Computed values

| formula | system | method | remark | result |
|---|---|---|---|---|
| thermal ALD of molybdenum films on Mo(321) from Mo(CO)6, with N2H4 as the second reactant | doses: 10 Pa for 2 s then 100 Pa for 10 s, with 5 s purges | a mean-field microkinetic model on optB88-vdW//rev-vdW-DF2 (worse than guessing on published processes) | this model missed its lab check; every site acts as a step edge in the model; the model has no sink for the precursor's carbon, so any that stays limits growth; saturation is unsure, as dense layers rebuild the surface; unlimited, CVD-like growth from an endless supply of gas, with solid C favoured; the precursor alone deposits more if its residues can form a compound; not yet steady | net Mo growth per cycle at 200 °C 4.7 atoms/nm² |
| thermal ALD MoSi2 (substrate: hexagonal MoSi2(10-11), termination: Si, pulse order: MoOCl4, SiH2I2) | doses: 10 Pa for 2 s then 100 Pa for 10 s, with 5 s purges | a mean-field microkinetic model on r2SCAN+rVV10//rev-vdW-DF2 (worse than guessing on published processes) | this model missed its lab check; some by-products' volatility is assumed; saturation is unsure, as dense layers rebuild the surface; no growth of MoSi2, with solid MoCl3 favoured; that may be false, as this functional puts deposition too far uphill | net Mo growth per cycle at 100 °C 0.00 atoms/nm²; net Si growth per cycle at 100 °C 0.00 atoms/nm² |